Computed values

diamond-cubic Ge (Fd-3m, no. 227), Fe_i center, at the measured lattice, charge +1, spin 3/2, about C3v symmetry, nucleus: Ge with 4 Ge at 2.44 to 2.49 Å and 1 Fe at 2.92 Å, 2.92 Å from the atom with the most spin, mean of 3 alike / HSE06 (remark: the isotropic part lacks core polarization) / ⁷³Ge principal hyperfine coupling constant of smallest magnitude: -2.81 MHz / ⁷³Ge hyperfine principal value A2 (ordered by magnitude): -3.25 MHz / ⁷³Ge A-tensor eigenvalue of largest magnitude: -3.47 MHz